[SevenNet-l3i5 (machine-learned potential)] Zr3Co3Ge2Si (space group P-6): lowest optical phonon frequency at Γ (imaginary shown as negative) = 92.47 cm⁻¹